Computed values

crystal  symmetry  method  remark  E_mix (ref. LiVSe3 and LiVS3, both Cm) [meV per atom]
monoclinic VLiSeS2  Cm  AM05  doubtful: it includes the strain energy of another functional's geometry  -10.37